With AM05, we obtain for Zn substituting for Pd (14-fold site) in Pd5AuIn3 [P63/mcm] (1 in 20) (remark: doubtful: it includes the strain energy of another functional's geometry) a substitution energy of 0.11 eV.
Calculations on Cu_Al in V₂AlC MAX phase (dopant: Cu, 12.5%) with r²SCAN yield a density of states within about 0.4 eV of the Fermi level of 0.561 states/eV per atom.